| Formula | Space group | System | Method | Remark | Energy of formation [eV] |
|---|---|---|---|---|---|
| Cu2O | Cmme | neutral Cu vacancy (site 2 of 2), under +2.4% of biaxial strain in the (110) plane, 24-atom cell, O-rich | PBE | - | -0.1 |
| PbCdTe2 | - | neutral Pb vacancy in a sheet, 36-atom cell, from the pure elements | SevenNet-l3i5 (machine-learned potential) | - | -0.1 |
| Ge1 N8 Si5 | Pm | neutral Si vacancy defect (VSi) (site 3 of 5), 28-atom simulation cell, with respect to the elemental phases | MACE-MPA-0 (machine-learned potential) | - | 10.2 |
| Co1 Hf1 Ni1 Si2 | I-4m2 | neutral Si antisite on the Co site (SiCo), 25-atom simulation cell, with respect to the elemental phases | r2SCAN | doubtful: it includes the strain energy of another functional's geometry | 1.8 |
| Ge5 Si4 Sn1 | I-4m2 | neutral native Si interstitial (Si(i)), 30-atom simulation cell, with respect to the elemental phases | r2SCAN | doubtful: it includes the strain energy of another functional's geometry | 4.4 |
| MgAgAs-type LuNiSb | - | neutral O at an interstitial site (O(i)), 24-atom simulation cell, with respect to the elemental phases | r2SCAN | - | -1.5 |
| Ge7 Sn1 | Pmm2 | neutral Sn vacancy defect (VSn), 32-atom supercell, Sn-rich conditions | PET-MAD-S 1.6 (machine-learned potential) | - | 2.3 |
| S1 Se1 Zr1 | P3m1 | neutral S antisite on the Se site (SSe), 27-atom simulation cell, with respect to the elemental phases | PET-OMat-S (machine-learned potential) | doubtful: it includes the strain energy of another functional's geometry | -0.3 |